Simulation summary

[r2SCAN] B2NbO6Sr in P-1: average spin moment per Nb atom including induced moments = 1 μ_B
[r2SCAN] Ra3Nb2VO9 in P-3m1: average spin moment per V atom including induced moments = 2.89 μ_B
[r2SCAN] InIrO8Sc2 in Cmmm: average spin moment per Ir atom including induced moments = 1.98 μ_B
[r2SCAN] Y2CoRu in Fm-3m: average spin moment per Co atom including induced moments = 1 μ_B
[r2SCAN+U] VHP2O7 in P21: average spin moment per V atom including induced moments = 2 μ_B
[r2SCAN] O12Os3Tl2U in R-3m: average spin moment per Os atom including induced moments = 1.2 μ_B
[r2SCAN+U] Ca4VF10 in C2/m: average spin moment per V atom including induced moments = 3 μ_B
[r2SCAN+U] Ag2CoF6 in P21/c: average spin moment per Ag atom including induced moments = 0.50 μ_B, average spin moment per Co atom including induced moments = 4 μ_B
[r2SCAN] AlMn4Nb in F-43m: average spin moment per Mn atom including induced moments = 1.96 μ_B
[r2SCAN] CrMn3 in P4/mmm: average spin moment per Cr atom including induced moments = 3.41 μ_B
[r2SCAN] CaCuO3Sr in Imm2: average spin moment per Cu atom including induced moments = 0.57 μ_B
[r2SCAN+U] CrF6In2Zn in I4/mmm: average spin moment per Cr atom including induced moments = 4 μ_B
[r2SCAN+U] barium nickel tantalate (Ba3NiTa2O9) in P-3m1: average spin moment per Ni atom including induced moments = 2 μ_B
[r2SCAN] calcium ferrate(IV) (CaFeO3) in R-3c: average spin moment per Fe atom including induced moments = 3.92 μ_B
[r2SCAN] MnMo2S4 in C2/m: average spin moment per Mn atom including induced moments = 4.61 μ_B, average spin moment per Mo atom including induced moments = 0.44 μ_B
[r2SCAN+U] SrMnF4 in I41/a: average spin moment per Mn atom including induced moments = 5 μ_B
[r2SCAN+U] CaTiVO5 in C2/c: average spin moment per V atom including induced moments = 1 μ_B
[r2SCAN+U] F8FeNa2Tc in Cmmm: average spin moment per Fe atom including induced moments = 4 μ_B, average spin moment per Tc atom including induced moments = 3 μ_B
[r2SCAN] CoNb in Cmcm (remark: With all its spins parallel, the crystal lies 30 meV per spin above this order in r2SCAN, which is far less than in the model. So its spins don't follow the model, and none of these values can be relied on): average spin moment per Co atom including induced moments = 0.59 μ_B
[r2SCAN] Ga4V2Zr in I4/mmm (remark: With all its spins parallel, the crystal lies 106 meV per spin above this order in r2SCAN, which is far less than in the model. So its spins don't follow the model, and none of these values can be relied on): average spin moment per V atom including induced moments = 0.94 μ_B
[r2SCAN] AgPdIrO6 in P-31c: average spin moment per Ir atom including induced moments = 1.89 μ_B
[r2SCAN+U] Co3Mg2O8 in P6_3mc: average spin moment per Co atom including induced moments = 1 μ_B
[r2SCAN] PPdTi in Pnma: average spin moment per Ti atom including induced moments = 0.81 μ_B
[r2SCAN] K2CoS2 in Ibam: average spin moment per Co atom including induced moments = 2.77 μ_B